{"formula": "MnRh2Sb", "sg": "I4/mmm", "xc": "GGA-PBEsol", "a-axis resistivity at 300 K [micro-ohm cm]": 21, "electrical resistivity along the c axis at 300 K [micro-ohm cm]": 8.9}
{"formula": "Pd2Co", "sg": "I4/mmm", "xc": "GGA-PBEsol", "a-axis resistivity at 300 K [micro-ohm cm]": 3.0, "electrical resistivity along the c axis at 300 K [micro-ohm cm]": 3.4}
{"formula": "palladium silicide", "sg": "I4/mmm", "measured": "Pd2Si (Fe2P type, P-62m): resistivity 18.9 μΩ cm (single crystal, in the basal plane, 298 K), resistivity 13.7 μΩ cm (single crystal, along c, 298 K)", "xc": "r²SCAN", "a-axis resistivity at 300 K [micro-ohm cm]": 7.3, "electrical resistivity along the c axis at 300 K [micro-ohm cm]": 5.0}
{"formula": "tungsten digermanide", "sg": "Pnma", "xc": "PBEsol with spin–orbit coupling", "a-axis resistivity at 300 K [micro-ohm cm]": 65, "ρ (I ∥ b) at 300 K [micro-ohm cm]": 36, "electrical resistivity along the c axis at 300 K [micro-ohm cm]": 48}